First-principles data

compound & symmetry & case & functional & remark & result \\
\hline
β-magnesium silicide & - & at 3 GPa & SG4 & - & wavenumber of the lowest-lying optical phonon at the Brillouin zone centre (negative if imaginary) 277.8 cm^-1 \\
Al6SbAs5 & Cm & - & PBEsol & - & cell volume per atom 24.6 Å³ per atom \\
AgKCsAs & Ama2 & - & r2SCAN & - & calculated E_gap 1.43 eV \\
Y3Pd2Ga & P4/mmm & - & r²SCAN+SOC & - & cell volume per atom 21.9 Å³ per atom \\
K2H2Te & C2/c & - & SCAN+rVV10 & - & calculated E_gap 3.78 eV \\
CdGeBi2 & I-42d & - & PBEsol & without LO-TO splitting & highest phonon wavenumber at q = 0 (without LO–TO splitting) 183 cm^-1 \\
ordered Mg0.5Zn0.5Pd & Cmmm & - & HSE06 & - & density of states N(E) averaged over approximately EF ± 0.2 eV 0.219 states/eV per atom; mean Fermi velocity ⟨vF⟩ 10.31 10⁵ m/s \\
CuRh3 & I4/mmm & - & optB88-vdW & - & density of states N(E) averaged over approximately EF ± 0.2 eV 1.226 states/eV per atom; mean Fermi velocity ⟨vF⟩ 3.071 10⁵ m/s \\
PtSeSO8 & Cm & - & PET-OMat-S+D3(BJ) (machine-learned potential) & - & cell volume per atom 14.1 Å³ per atom \\
Hf2S3Se & Pm & - & LDA & - & cell volume per atom 21.3 Å³ per atom \\
Zn4AgHf & P4/mmm & - & PBEsol & - & wavenumber of the lowest-lying optical phonon at the Brillouin zone centre (negative if imaginary) 74.32 cm^-1; basal-plane resistivity due to electron-phonon scattering at 300 K 12.02 μΩ·cm; c-axis resistivity due to electron-phonon scattering at 300 K 27.04 μΩ·cm; electron-phonon coupling constant λ 0.389; electronic mean free path ℓ at 300 K 8.089 nm \\
PdPtFeTa & I-4m2 & - & HSEsol & - & density of states N(E) averaged over approximately EF ± 0.2 eV 0.364 states/eV per atom; spin polarisation in the vicinity of the Fermi level -25.08 %; maximum local spin moment 2.868 μB \\
RuTa2Ti & I4/mmm & - & PBEsol & - & E_form -0.32 eV per atom \\
Zr2GaSb3 & P-4m2 & - & SevenNet-0 (machine-learned potential) & - & wavenumber of the lowest-lying optical phonon at the Brillouin zone centre (negative if imaginary) 39.97 cm^-1 \\
Ta2RhRu & P4/mmm & - & r2SCAN & - & density of states N(E) averaged over approximately EF ± 0.2 eV 0.973 states/eV per atom; orientationally averaged unscreened plasma frequency 6.192 eV; in-plane Drude plasma frequency 6.611 eV; Drude plasma energy ħω_p along the c axis 5.256 eV; direction-averaged ρλ 6.921 10⁻¹⁶ Ω m²; basal-plane ρλ 6.310 10⁻¹⁶ Ω m² \\
ZrLu2O5 & C2/c & - & PBEsol & - & effective mass of electrons 1.82 m₀ \\
WC-type zirconium monotelluride & - & - & PBEsol & - & density of states N(E) averaged over approximately EF ± 0.2 eV 0.144 states/eV per atom; mean Fermi velocity ⟨vF⟩ 2.691 10⁵ m/s \\
GaScSe2O6F2 & Pm & - & r2SCAN & - & cell volume per atom 13.5 Å³ per atom \\
In3B2As4Sb & R3m & - & LDA & doubtful & density of states N(E) averaged over approximately EF ± 0.2 eV 0.059 states/eV per atom \\
LaAgAu3In & R3m & - & LDA & doubtful: it includes the strain energy of another functional's geometry & formation energy referenced to the F-43m phases of LaAg4In and LaAu4In -20.91 meV/atom \\
indium monotelluride-II & - & -3% uniaxial strain parallel to [111] & r2SCAN & without LO-TO splitting & highest phonon wavenumber at q = 0 (without LO–TO splitting) 87 cm^-1 \\
SnZn3Te4 & I-42m & - & SCAN0 & - & calculated lowest direct bandgap 2.330 eV \\
Hf2SnS4TeSe & Cm & +2.25% shear strain between [100] and [010] & BEEF-vdW & doubtful & strain energy 0.335 meV/atom \\
Zn2Co2Ge & P-3m1 & -1.6% uniaxial strain parallel to [11-20] & MACE-MPA-0 (machine-learned potential) & - & cell volume per atom 13.7 Å³ per atom \\